Calculated properties

protonolysis reaction MoClF<sub>3</sub>(g) + HF(g) → MoF<sub>4</sub>(g) + HCl(g)
functional: transition-state theory with Eckart tunneling on PW6B95-D3(BJ)//ωB97X-D3(BJ)
remark: the same calculation in ωB97M-V missed its lab check on rates
base-10 logarithm of the limiting high-pressure rate constant k<sub>∞</sub> in cm³ molecule⁻¹ s⁻¹ at 100 °C: -19.1
base-10 logarithm of the limiting high-pressure rate constant k<sub>∞</sub> in cm³ molecule⁻¹ s⁻¹ at 200 °C: -17.8
base-10 logarithm of the limiting high-pressure rate constant k<sub>∞</sub> in cm³ molecule⁻¹ s⁻¹ at 300 °C: -16.9
base-10 logarithm of the limiting high-pressure rate constant k<sub>∞</sub> in cm³ molecule⁻¹ s⁻¹ at 400 °C: -16.3

protonolysis reaction SiH(CH<sub>3</sub>)(OH)<sub>2</sub>(g) + H<sub>2</sub>O(g) → SiH(OH)<sub>3</sub>(g) + CH<sub>4</sub>(g)
functional: transition-state theory with Eckart tunneling on r²SCAN-D4//ωB97X-D3(BJ)
remark: the same calculation in ωB97M-V missed its lab check on rates
base-10 logarithm of the limiting high-pressure rate constant k<sub>∞</sub> in cm³ molecule⁻¹ s⁻¹ at 100 °C: -33.4
base-10 logarithm of the limiting high-pressure rate constant k<sub>∞</sub> in cm³ molecule⁻¹ s⁻¹ at 200 °C: -29.5
base-10 logarithm of the limiting high-pressure rate constant k<sub>∞</sub> in cm³ molecule⁻¹ s⁻¹ at 300 °C: -27.0
base-10 logarithm of the limiting high-pressure rate constant k<sub>∞</sub> in cm³ molecule⁻¹ s⁻¹ at 400 °C: -25.1

gas-phase formation of WH<sub>3</sub>(CH<sub>3</sub>)<sub>3</sub> and SiH<sub>3</sub>CH<sub>3</sub> from WH<sub>2</sub>(CH<sub>3</sub>)<sub>4</sub> and SiH<sub>4</sub> via ligand exchange
functional: transition-state theory with Eckart tunneling on CCSD(T)//ωB97X-D3(BJ)
remark: not checked against measurements; part of the path wasn't followed, so the barrier may be higher; its basis overbinds saddles with such heavy atoms, so the barrier is probably too low
base-10 logarithm of the limiting high-pressure rate constant k<sub>∞</sub> in cm³ molecule⁻¹ s⁻¹ at 100 °C: -21.1
base-10 logarithm of the limiting high-pressure rate constant k<sub>∞</sub> in cm³ molecule⁻¹ s⁻¹ at 200 °C: -19.7
base-10 logarithm of the limiting high-pressure rate constant k<sub>∞</sub> in cm³ molecule⁻¹ s⁻¹ at 300 °C: -18.8
base-10 logarithm of the limiting high-pressure rate constant k<sub>∞</sub> in cm³ molecule⁻¹ s⁻¹ at 400 °C: -18.2

gas-phase reaction CpIn + CH<sub>3</sub>OH → In(CH<sub>3</sub>O) + C5H6
functional: transition-state theory with Eckart tunneling on CCSD(T)//ωB97X-D3(BJ)
remark: the same calculation in ωB97M-V missed its lab check on rates; its basis overbinds saddles with such heavy atoms, so the barrier is probably too low
base-10 logarithm of the limiting high-pressure rate constant k<sub>∞</sub> in cm³ molecule⁻¹ s⁻¹ at 100 °C: -22.9
base-10 logarithm of the limiting high-pressure rate constant k<sub>∞</sub> in cm³ molecule⁻¹ s⁻¹ at 200 °C: -20.9
base-10 logarithm of the limiting high-pressure rate constant k<sub>∞</sub> in cm³ molecule⁻¹ s⁻¹ at 300 °C: -19.6
base-10 logarithm of the limiting high-pressure rate constant k<sub>∞</sub> in cm³ molecule⁻¹ s⁻¹ at 400 °C: -18.6

bimolecular oxidative-addition reaction between RhCl(CO)(g) and PH<sub>3</sub>(g) producing RhH(PH<sub>2</sub>)Cl(CO)(g)
functional: transition-state theory with Eckart tunneling on ωB97M-V//ωB97X-D3(BJ)
remark: this method missed its lab check on rates; in ωB97M-V at 300 °C it's limited by collisions, so only an upper bound; needs a change of spin, so may be far slower; another path, which needs no crossing of spins, may set the rate; overstated, as the saddle lies below the reactants; may be far slower at low pressure
singlet-channel log₁₀[k<sub>∞</sub>(100 °C)/(cm³ molecule⁻¹ s⁻¹)]: -9.4
singlet-channel log₁₀[k<sub>∞</sub>(200 °C)/(cm³ molecule⁻¹ s⁻¹)]: -9.3
singlet-channel log₁₀[k<sub>∞</sub>(300 °C)/(cm³ molecule⁻¹ s⁻¹)]: -9.3
singlet-channel log₁₀[k<sub>∞</sub>(400 °C)/(cm³ molecule⁻¹ s⁻¹)]: -9.3

gas-phase formation of Mo(CH<sub>3</sub>)F<sub>5</sub> and Ga(CH<sub>3</sub>)<sub>2</sub>F from MoF<sub>6</sub> and Ga(CH<sub>3</sub>)<sub>3</sub> via ligand exchange
functional: transition-state theory with Eckart tunneling on r²SCAN-D4//ωB97X-D3(BJ) (ωB97X-V for some structures)
remark: not checked against measurements
base-10 logarithm of the limiting high-pressure rate constant k<sub>∞</sub> in cm³ molecule⁻¹ s⁻¹ at 100 °C: -18.2
base-10 logarithm of the limiting high-pressure rate constant k<sub>∞</sub> in cm³ molecule⁻¹ s⁻¹ at 200 °C: -17.5
base-10 logarithm of the limiting high-pressure rate constant k<sub>∞</sub> in cm³ molecule⁻¹ s⁻¹ at 300 °C: -17.0
base-10 logarithm of the limiting high-pressure rate constant k<sub>∞</sub> in cm³ molecule⁻¹ s⁻¹ at 400 °C: -16.7

gas-phase silyl group transfer between GeCl<sub>4</sub> and Si<sub>2</sub>Cl<sub>6</sub> producing GeCl<sub>3</sub>SiCl<sub>3</sub> and SiCl<sub>4</sub>
functional: transition-state theory with Eckart tunneling on ωB97M-V//ωB97X-D3(BJ)
remark: not checked against measurements
base-10 logarithm of the limiting high-pressure rate constant k<sub>∞</sub> in cm³ molecule⁻¹ s⁻¹ at 100 °C: -57.4
base-10 logarithm of the limiting high-pressure rate constant k<sub>∞</sub> in cm³ molecule⁻¹ s⁻¹ at 200 °C: -48.5
base-10 logarithm of the limiting high-pressure rate constant k<sub>∞</sub> in cm³ molecule⁻¹ s⁻¹ at 300 °C: -42.7
base-10 logarithm of the limiting high-pressure rate constant k<sub>∞</sub> in cm³ molecule⁻¹ s⁻¹ at 400 °C: -38.5

gas-phase reaction MoH2Cp2 + Si(OCH3)(OSiH3)3 → MoH(OSi(OSiH3)3)Cp2 + CH4, second reactant: a molecular model of a methoxy group; surface modeled: silica
functional: transition-state theory with Eckart tunneling on r²SCAN-D4//ωB97X-D3(BJ)
remark: not checked against measurements
base-10 logarithm of the limiting high-pressure rate constant k<sub>∞</sub> in cm³ molecule⁻¹ s⁻¹ at 100 °C: -51.4
base-10 logarithm of the limiting high-pressure rate constant k<sub>∞</sub> in cm³ molecule⁻¹ s⁻¹ at 200 °C: -44.2
base-10 logarithm of the limiting high-pressure rate constant k<sub>∞</sub> in cm³ molecule⁻¹ s⁻¹ at 300 °C: -39.4
base-10 logarithm of the limiting high-pressure rate constant k<sub>∞</sub> in cm³ molecule⁻¹ s⁻¹ at 400 °C: -36.0

gas-phase formation of SiHClI<sub>2</sub> and SiHCl<sub>3</sub> from SiH<sub>2</sub>I<sub>2</sub> and SiCl<sub>4</sub> via ligand exchange
functional: transition-state theory with Eckart tunneling on PBE0-D3(BJ)//ωB97X-D3(BJ)
remark: not checked against measurements
base-10 logarithm of the limiting high-pressure rate constant k<sub>∞</sub> in cm³ molecule⁻¹ s⁻¹ at 100 °C: -37.7
base-10 logarithm of the limiting high-pressure rate constant k<sub>∞</sub> in cm³ molecule⁻¹ s⁻¹ at 200 °C: -33.0
base-10 logarithm of the limiting high-pressure rate constant k<sub>∞</sub> in cm³ molecule⁻¹ s⁻¹ at 300 °C: -29.9
base-10 logarithm of the limiting high-pressure rate constant k<sub>∞</sub> in cm³ molecule⁻¹ s⁻¹ at 400 °C: -27.8

gas-phase protolysis Pt(CH3)2(cod) + CH3CH(CH3)OH → Pt(CH3CH(CH3)O)(CH3)(cod) + CH4, cod: 1,5-cyclooctadiene
functional: transition-state theory with Eckart tunneling on PBE0-D3(BJ)//ωB97X-D3(BJ)
remark: the same calculation in ωB97M-V missed its lab check on rates
base-10 logarithm of the limiting high-pressure rate constant k<sub>∞</sub> in cm³ molecule⁻¹ s⁻¹ at 100 °C: -31.9
base-10 logarithm of the limiting high-pressure rate constant k<sub>∞</sub> in cm³ molecule⁻¹ s⁻¹ at 200 °C: -28.7
base-10 logarithm of the limiting high-pressure rate constant k<sub>∞</sub> in cm³ molecule⁻¹ s⁻¹ at 300 °C: -26.6
base-10 logarithm of the limiting high-pressure rate constant k<sub>∞</sub> in cm³ molecule⁻¹ s⁻¹ at 400 °C: -25.1

the gas-phase protolysis Ta(NH2)Br4 + NH3 → Ta(NH2)2Br3 + HBr
functional: transition-state theory with Eckart tunneling on PBE0-D3(BJ)//ωB97X-D3(BJ)
remark: the same calculation in ωB97M-V missed its lab check on rates
base-10 logarithm of the limiting high-pressure rate constant k<sub>∞</sub> in cm³ molecule⁻¹ s⁻¹ at 100 °C: -17.0
base-10 logarithm of the limiting high-pressure rate constant k<sub>∞</sub> in cm³ molecule⁻¹ s⁻¹ at 200 °C: -16.3
base-10 logarithm of the limiting high-pressure rate constant k<sub>∞</sub> in cm³ molecule⁻¹ s⁻¹ at 300 °C: -15.8
base-10 logarithm of the limiting high-pressure rate constant k<sub>∞</sub> in cm³ molecule⁻¹ s⁻¹ at 400 °C: -15.4

gas-phase formation of Pt(CH<sub>3</sub>)Cl(CO)<sub>2</sub> and Si(CH<sub>3</sub>)<sub>4</sub> from Pt(CH<sub>3</sub>)<sub>2</sub>(CO)<sub>2</sub> and SiCl(CH<sub>3</sub>)<sub>3</sub> via ligand exchange
functional: transition-state theory with Eckart tunneling on PBE0-D3(BJ)//ωB97X-D3(BJ)
remark: not checked against measurements
base-10 logarithm of the limiting high-pressure rate constant k<sub>∞</sub> in cm³ molecule⁻¹ s⁻¹ at 100 °C: -43.5
base-10 logarithm of the limiting high-pressure rate constant k<sub>∞</sub> in cm³ molecule⁻¹ s⁻¹ at 200 °C: -37.7
base-10 logarithm of the limiting high-pressure rate constant k<sub>∞</sub> in cm³ molecule⁻¹ s⁻¹ at 300 °C: -33.8
base-10 logarithm of the limiting high-pressure rate constant k<sub>∞</sub> in cm³ molecule⁻¹ s⁻¹ at 400 °C: -31.1

gas-phase abstraction Si(CH3)3(N(CH3)2) + NH2 → Si(CH3)3(N(CH2)(CH3)) + NH3
functional: transition-state theory with Eckart tunneling on r²SCAN-D4//ωB97X-D3(BJ)
base-10 logarithm of the limiting high-pressure rate constant k<sub>∞</sub> in cm³ molecule⁻¹ s⁻¹ at 100 °C: -11.2
base-10 logarithm of the limiting high-pressure rate constant k<sub>∞</sub> in cm³ molecule⁻¹ s⁻¹ at 200 °C: -11.6
base-10 logarithm of the limiting high-pressure rate constant k<sub>∞</sub> in cm³ molecule⁻¹ s⁻¹ at 300 °C: -11.9
base-10 logarithm of the limiting high-pressure rate constant k<sub>∞</sub> in cm³ molecule⁻¹ s⁻¹ at 400 °C: -12.0

protonolysis reaction MoCl<sub>5</sub>(g) + PH<sub>3</sub>(g) → Mo(PH<sub>2</sub>)Cl<sub>4</sub>(g) + HCl(g)
functional: transition-state theory with Eckart tunneling on CCSD(T)//ωB97X-D3(BJ)
remark: the same calculation in ωB97M-V missed its lab check on rates; its basis overbinds saddles with such heavy atoms, so the barrier is probably too low
base-10 logarithm of the limiting high-pressure rate constant k<sub>∞</sub> in cm³ molecule⁻¹ s⁻¹ at 100 °C: -22.1
base-10 logarithm of the limiting high-pressure rate constant k<sub>∞</sub> in cm³ molecule⁻¹ s⁻¹ at 200 °C: -20.4
base-10 logarithm of the limiting high-pressure rate constant k<sub>∞</sub> in cm³ molecule⁻¹ s⁻¹ at 300 °C: -19.2
base-10 logarithm of the limiting high-pressure rate constant k<sub>∞</sub> in cm³ molecule⁻¹ s⁻¹ at 400 °C: -18.4

gas-phase formation of SiH(OCH<sub>3</sub>)<sub>3</sub> and GeH<sub>3</sub>OCH<sub>3</sub> from Si(OCH<sub>3</sub>)<sub>4</sub> and GeH<sub>4</sub> via ligand exchange
functional: transition-state theory with Eckart tunneling on PBE0-D3(BJ)//ωB97X-D3(BJ)
remark: not checked against measurements
base-10 logarithm of the limiting high-pressure rate constant k<sub>∞</sub> in cm³ molecule⁻¹ s⁻¹ at 100 °C: -35.6
base-10 logarithm of the limiting high-pressure rate constant k<sub>∞</sub> in cm³ molecule⁻¹ s⁻¹ at 200 °C: -31.1
base-10 logarithm of the limiting high-pressure rate constant k<sub>∞</sub> in cm³ molecule⁻¹ s⁻¹ at 300 °C: -28.1
base-10 logarithm of the limiting high-pressure rate constant k<sub>∞</sub> in cm³ molecule⁻¹ s⁻¹ at 400 °C: -26.0

the gas-phase ligand exchange NbH2Cl3 + SiH4 → NbH3Cl2 + SiH3Cl
functional: transition-state theory with Eckart tunneling on PW6B95-D3(BJ)//ωB97X-D3(BJ)
remark: not checked against measurements; a lower saddle may exist
base-10 logarithm of the limiting high-pressure rate constant k<sub>∞</sub> in cm³ molecule⁻¹ s⁻¹ at 100 °C: -24.1
base-10 logarithm of the limiting high-pressure rate constant k<sub>∞</sub> in cm³ molecule⁻¹ s⁻¹ at 200 °C: -22.0
base-10 logarithm of the limiting high-pressure rate constant k<sub>∞</sub> in cm³ molecule⁻¹ s⁻¹ at 300 °C: -20.5
base-10 logarithm of the limiting high-pressure rate constant k<sub>∞</sub> in cm³ molecule⁻¹ s⁻¹ at 400 °C: -19.5

gas-phase ligand exchange RuOF4 + (CH3)2NNH2 → RuO(CH3N(CH3)NH)F3 + HF
functional: transition-state theory with Eckart tunneling on PBE0-D3(BJ)//ωB97X-D3(BJ)
remark: the same calculation in ωB97M-V missed its lab check on rates; in ωB97M-V at 300 °C it's limited by collisions, so only an upper bound; overstated, as the saddle lies below the reactants
base-10 logarithm of the limiting high-pressure rate constant k<sub>∞</sub> in cm³ molecule⁻¹ s⁻¹ at 100 °C: -9.5
base-10 logarithm of the limiting high-pressure rate constant k<sub>∞</sub> in cm³ molecule⁻¹ s⁻¹ at 200 °C: -9.4
base-10 logarithm of the limiting high-pressure rate constant k<sub>∞</sub> in cm³ molecule⁻¹ s⁻¹ at 300 °C: -9.4
base-10 logarithm of the limiting high-pressure rate constant k<sub>∞</sub> in cm³ molecule⁻¹ s⁻¹ at 400 °C: -9.4

bimolecular oxidative-addition reaction between Mo(CH<sub>2</sub>CHCHCH<sub>2</sub>)<sub>2</sub>(g) and CH<sub>3</sub>CH<sub>2</sub>I(g) producing Mo(CH<sub>2</sub>CHCHCH<sub>2</sub>)<sub>2</sub>(C<sub>2</sub>H<sub>5</sub>)I(g)
functional: transition-state theory with Eckart tunneling on ωB97M-V//ωB97X-D3(BJ)
remark: this method missed its lab check on rates; needs a change of spin, so may be far slower; may be far slower at low pressure; backside and radical paths weren't searched
singlet-channel log₁₀[k<sub>∞</sub>(100 °C)/(cm³ molecule⁻¹ s⁻¹)]: -17.8
singlet-channel log₁₀[k<sub>∞</sub>(200 °C)/(cm³ molecule⁻¹ s⁻¹)]: -17.5
singlet-channel log₁₀[k<sub>∞</sub>(300 °C)/(cm³ molecule⁻¹ s⁻¹)]: -17.3
singlet-channel log₁₀[k<sub>∞</sub>(400 °C)/(cm³ molecule⁻¹ s⁻¹)]: -17.1

gas-phase ligand exchange CpRu(CO)2Et + GeH<sub>4</sub> → CpRu(CO)2H + GeH<sub>3</sub>CH<sub>2</sub>CH<sub>3</sub>
functional: transition-state theory with Eckart tunneling on r²SCAN-D4//ωB97X-D3(BJ)
remark: not checked against measurements; part of the path wasn't followed, so the barrier may be higher
base-10 logarithm of the limiting high-pressure rate constant k<sub>∞</sub> in cm³ molecule⁻¹ s⁻¹ at 100 °C: -39.0
base-10 logarithm of the limiting high-pressure rate constant k<sub>∞</sub> in cm³ molecule⁻¹ s⁻¹ at 200 °C: -33.5
base-10 logarithm of the limiting high-pressure rate constant k<sub>∞</sub> in cm³ molecule⁻¹ s⁻¹ at 300 °C: -30.0
base-10 logarithm of the limiting high-pressure rate constant k<sub>∞</sub> in cm³ molecule⁻¹ s⁻¹ at 400 °C: -27.4

the gas-phase ligand exchange Rh(hfac)(CO)2 + AlCl3 → RhCl(CO)2 + Al(hfac)Cl2, hfac: hexafluoroacetylacetonate
functional: transition-state theory with Eckart tunneling on PW6B95-D3(BJ)//ωB97X-D3(BJ)
remark: not checked against measurements; in ωB97M-V at 300 °C it's limited by collisions, so only an upper bound; overstated, as the saddle lies below the reactants; the pair may be trapped as a complex
base-10 logarithm of the limiting high-pressure rate constant k<sub>∞</sub> in cm³ molecule⁻¹ s⁻¹ at 100 °C: -9.7
base-10 logarithm of the limiting high-pressure rate constant k<sub>∞</sub> in cm³ molecule⁻¹ s⁻¹ at 200 °C: -9.6
base-10 logarithm of the limiting high-pressure rate constant k<sub>∞</sub> in cm³ molecule⁻¹ s⁻¹ at 300 °C: -9.8
base-10 logarithm of the limiting high-pressure rate constant k<sub>∞</sub> in cm³ molecule⁻¹ s⁻¹ at 400 °C: -10.4

gas-phase reaction Cu(C5H7O2)2 + NH<sub>2</sub> → Cu(CH<sub>3</sub>C(O)CHC(CH<sub>2</sub>)O)(C5H7O2) + NH<sub>3</sub>, acac: acetylacetonate
functional: transition-state theory with Eckart tunneling on r²SCAN-D4//ωB97X-D3(BJ)
remark: not checked against measurements
base-10 logarithm of the limiting high-pressure rate constant k<sub>∞</sub> in cm³ molecule⁻¹ s⁻¹ at 100 °C: -13.4
base-10 logarithm of the limiting high-pressure rate constant k<sub>∞</sub> in cm³ molecule⁻¹ s⁻¹ at 200 °C: -13.3
base-10 logarithm of the limiting high-pressure rate constant k<sub>∞</sub> in cm³ molecule⁻¹ s⁻¹ at 300 °C: -13.2
base-10 logarithm of the limiting high-pressure rate constant k<sub>∞</sub> in cm³ molecule⁻¹ s⁻¹ at 400 °C: -13.1

gas-phase formation of TiCl<sub>4</sub> and SiCl<sub>3</sub>CH<sub>3</sub> from Ti(CH<sub>3</sub>)Cl<sub>3</sub> and SiCl<sub>4</sub> via ligand exchange
functional: transition-state theory with Eckart tunneling on PW6B95-D3(BJ)//ωB97X-D3(BJ)
remark: not checked against measurements
base-10 logarithm of the limiting high-pressure rate constant k<sub>∞</sub> in cm³ molecule⁻¹ s⁻¹ at 100 °C: -34.1
base-10 logarithm of the limiting high-pressure rate constant k<sub>∞</sub> in cm³ molecule⁻¹ s⁻¹ at 200 °C: -30.3
base-10 logarithm of the limiting high-pressure rate constant k<sub>∞</sub> in cm³ molecule⁻¹ s⁻¹ at 300 °C: -27.8
base-10 logarithm of the limiting high-pressure rate constant k<sub>∞</sub> in cm³ molecule⁻¹ s⁻¹ at 400 °C: -26.0

GeH4 + (CH3)2NNH2 → GeH3NHN(CH3)2 + H2 (gas-phase protonolysis)
functional: transition-state theory with Eckart tunneling on PBE0-D3(BJ)//ωB97X-D3(BJ)
remark: the same calculation in ωB97M-V missed its lab check on rates
base-10 logarithm of the limiting high-pressure rate constant k<sub>∞</sub> in cm³ molecule⁻¹ s⁻¹ at 100 °C: -39.6
base-10 logarithm of the limiting high-pressure rate constant k<sub>∞</sub> in cm³ molecule⁻¹ s⁻¹ at 200 °C: -34.2
base-10 logarithm of the limiting high-pressure rate constant k<sub>∞</sub> in cm³ molecule⁻¹ s⁻¹ at 300 °C: -30.5
base-10 logarithm of the limiting high-pressure rate constant k<sub>∞</sub> in cm³ molecule⁻¹ s⁻¹ at 400 °C: -27.9

gas-phase formation of RhH(CH<sub>2</sub>CHCH<sub>2</sub>)<sub>2</sub> and GeH<sub>3</sub>CH<sub>2</sub>CHCH<sub>2</sub> from Rh(CH<sub>2</sub>CHCH<sub>2</sub>)<sub>3</sub> and GeH<sub>4</sub> via ligand exchange
functional: transition-state theory with Eckart tunneling on r²SCAN-D4//ωB97X-D3(BJ)
remark: not checked against measurements; part of the path wasn't followed, so the barrier may be higher
base-10 logarithm of the limiting high-pressure rate constant k<sub>∞</sub> in cm³ molecule⁻¹ s⁻¹ at 100 °C: -26.0
base-10 logarithm of the limiting high-pressure rate constant k<sub>∞</sub> in cm³ molecule⁻¹ s⁻¹ at 200 °C: -23.5
base-10 logarithm of the limiting high-pressure rate constant k<sub>∞</sub> in cm³ molecule⁻¹ s⁻¹ at 300 °C: -21.8
base-10 logarithm of the limiting high-pressure rate constant k<sub>∞</sub> in cm³ molecule⁻¹ s⁻¹ at 400 °C: -20.6